{"formula": "diffusion of the interstitial B along the (112)[1-10] symmetric tilt grain boundary in θ-CuAl2", "xc": "DFT-PBEsol", "remark": "not checked against measurements", "migration barrier Em, [1-10] direction [eV]": 0.98, "migration barrier Em, [11-1] direction [eV]": 0.88, "migration barrier along the easiest direction, referenced to bulk [eV]": 0.61, "migration barrier in the easiest direction minus the bulk's, plus the segregation energy [eV]": 0.55}
{"formula": "niobium nitride", "sg": "P-6m2, hexagonal", "case": "Ga diffusion via vacancies, replacing niobium, with a niobium-site vacancy as its partner", "xc": "RPBE on r²SCAN geometries", "remark": "not checked against measurements; activation energies built on it missed their lab check", "barrier to migration parallel to the (001) plane [eV]": 2.48, "Em (3D), upper bound [eV]": 3.24, "highest transition-state energy among the impurity hops, referenced to the ground-state impurity–vacancy complex [eV]": 0.50}